Computed values

According to scalar-relativistic LDA, a single gas-phase pair of neutral P and As atoms (lowest electronic state found, relative to the separated-atom limit) (remark: not checked against measurements) has an interaction energy (0.2 Å apart) of 9336.9 eV, an interaction energy (0.25 Å apart) of 5811.6 eV, an interaction energy (0.3 Å apart) of 3760.9 eV, an interaction energy (0.35 Å apart) of 2542.0 eV, an interaction energy (0.4 Å apart) of 1792.9 eV and an interaction energy (0.45 Å apart) of 1313.3 eV. At the scalar-relativistic MP2 level, a single gas-phase pair of neutral Cs and W atoms (lowest electronic state found, relative to the separated-atom limit) (remark: not checked against measurements; lacks spin-orbit coupling, which matters here) shows an interaction energy (1.2 Å apart) of 140.2 eV, an interaction energy (1.3 Å apart) of 94.09 eV, an interaction energy (1.4 Å apart) of 62.86 eV, an interaction energy (1.5 Å apart) of 41.95 eV, an interaction energy (1.6 Å apart) of 28.01 eV and an interaction energy (1.8 Å apart) of 12.06 eV. At the scalar-relativistic Hartree-Fock level, a single gas-phase pair of neutral Mg and I atoms (lowest electronic state found, relative to the separated-atom limit) (remark: not checked against measurements) shows an interaction energy (0.2 Å apart) of 11158.2 eV, an interaction energy (0.25 Å apart) of 6891.5 eV, an interaction energy (0.3 Å apart) of 4595.1 eV, an interaction energy (0.35 Å apart) of 3206.4 eV, an interaction energy (0.4 Å apart) of 2271.0 eV and an interaction energy (0.45 Å apart) of 1644.7 eV. At the scalar-relativistic PBE0 level, a single gas-phase pair of neutral Cr and Rh atoms (lowest electronic state found, relative to the separated-atom limit) (remark: not checked against measurements) shows an interaction energy (2 Å apart) of -1.026 eV. At the scalar-relativistic PBE0 level, a single gas-phase pair of neutral F and Ga atoms (lowest electronic state found, relative to the separated-atom limit) (remark: not checked against measurements) shows an interaction energy (0.45 Å apart) of 749.3 eV, an interaction energy (0.5 Å apart) of 545.0 eV, an interaction energy (0.6 Å apart) of 306.3 eV, an interaction energy (0.7 Å apart) of 182.5 eV, an interaction energy (0.8 Å apart) of 111.4 eV and an interaction energy (0.9 Å apart) of 64.74 eV. At the scalar-relativistic r2SCAN level, a single gas-phase pair of neutral Mn and Tl atoms (lowest electronic state found, relative to the separated-atom limit) (remark: not checked against measurements; lacks spin-orbit coupling, which matters here) shows an interaction energy (1 Å apart) of 182.2 eV, an interaction energy (1.1 Å apart) of 120.1 eV, an interaction energy (1.2 Å apart) of 80.26 eV, an interaction energy (1.3 Å apart) of 53.97 eV, an interaction energy (1.4 Å apart) of 36.26 eV and an interaction energy (1.5 Å apart) of 24.05 eV. According to scalar-relativistic LDA, a single gas-phase pair of neutral K and Pt atoms (lowest electronic state found, relative to the separated-atom limit) (remark: not checked against measurements; lacks spin-orbit coupling, which matters here) has an interaction energy (1.6 Å apart) of 5.573 eV, an interaction energy (1.8 Å apart) of 0.020 eV, an interaction energy (2 Å apart) of -1.977 eV and an interaction energy (2.2 Å apart) of -2.617 eV. At the scalar-relativistic CCSD(T) level, an isolated pair of neutral Co and Sn atoms (lowest electronic state found, relative to the separate atoms) (remark: not checked against measurements) shows an interaction energy (0.7 Å apart) of 631.8 eV, an interaction energy (0.8 Å apart) of 386.3 eV, an interaction energy (0.9 Å apart) of 245.7 eV, an interaction energy (1 Å apart) of 157.4 eV, an interaction energy (1.1 Å apart) of 100.4 eV and an interaction energy (1.3 Å apart) of 40.51 eV. According to scalar-relativistic MP2, a single gas-phase pair of neutral S and Os atoms (lowest electronic state found, relative to the separated-atom limit) (remark: not checked against measurements; lacks spin-orbit coupling, which matters here) has an interaction energy (1.8 Å apart) of -3.563 eV and an interaction energy (2 Å apart) of -4.348 eV. According to scalar-relativistic LDA, an isolated pair of neutral He and Sc atoms (lowest electronic state found, relative to the separate atoms) (remark: not checked against measurements) has an interaction energy (0.6 Å apart) of 77.57 eV, an interaction energy (0.7 Å apart) of 49.71 eV, an interaction energy (0.8 Å apart) of 32.97 eV, an interaction energy (0.9 Å apart) of 22.07 eV, an interaction energy (1 Å apart) of 14.64 eV and an interaction energy (1.1 Å apart) of 9.552 eV. At the scalar-relativistic r2SCAN level, an isolated pair of neutral Rb and Bi atoms (lowest electronic state found, relative to the separate atoms) (remark: not checked against measurements) shows an interaction energy (0.8 Å apart) of 721.9 eV, an interaction energy (0.9 Å apart) of 450.4 eV and an interaction energy (1 Å apart) of 289.5 eV. According to scalar-relativistic r2SCAN, a single gas-phase pair of neutral Al and Pd atoms (lowest electronic state found, relative to the separated-atom limit) (remark: not checked against measurements) has an interaction energy (0.2 Å apart) of 10782.3 eV, an interaction energy (0.25 Å apart) of 6611.4 eV, an interaction energy (0.3 Å apart) of 4345.5 eV, an interaction energy (0.35 Å apart) of 3026.0 eV, an interaction energy (0.4 Å apart) of 2160.5 eV and an interaction energy (0.45 Å apart) of 1549.8 eV. According to scalar-relativistic MP2, a single gas-phase pair of neutral Ne and Cd atoms (lowest electronic state found, relative to the separated-atom limit) (remark: not checked against measurements) has an interaction energy (1.1 Å apart) of 56.00 eV, an interaction energy (1.2 Å apart) of 35.81 eV, an interaction energy (1.3 Å apart) of 22.98 eV, an interaction energy (1.4 Å apart) of 14.89 eV, an interaction energy (1.5 Å apart) of 9.781 eV and an interaction energy (1.6 Å apart) of 6.536 eV. At the scalar-relativistic PBE0 level, a single gas-phase pair of neutral Cu and Hf atoms (lowest electronic state found, relative to the separated-atom limit) (remark: not checked against measurements) shows an interaction energy (0.35 Å apart) of 7433.0 eV, an interaction energy (0.4 Å apart) of 4994.8 eV, an interaction energy (0.45 Å apart) of 3474.4 eV, an interaction energy (0.5 Å apart) of 2484.9 eV, an interaction energy (0.6 Å apart) of 1328.7 eV and an interaction energy (0.7 Å apart) of 719.6 eV. At the scalar-relativistic r2SCAN level, an isolated pair of neutral Al and Ar atoms (lowest electronic state found, relative to the separate atoms) (remark: not checked against measurements) shows an interaction energy (0.9 Å apart) of 106.8 eV, an interaction energy (1 Å apart) of 75.35 eV, an interaction energy (1.1 Å apart) of 52.17 eV, an interaction energy (1.2 Å apart) of 35.45 eV, an interaction energy (1.3 Å apart) of 23.90 eV and an interaction energy (1.4 Å apart) of 16.13 eV. At the scalar-relativistic Hartree-Fock level, an isolated pair of neutral Si and Sr atoms (lowest electronic state found, relative to the separate atoms) (remark: not checked against measurements) shows an interaction energy (0.5 Å apart) of 1099.3 eV, an interaction energy (0.6 Å apart) of 619.2 eV, an interaction energy (0.7 Å apart) of 377.6 eV, an interaction energy (0.8 Å apart) of 247.6 eV, an interaction energy (0.9 Å apart) of 170.2 eV and an interaction energy (1 Å apart) of 118.9 eV.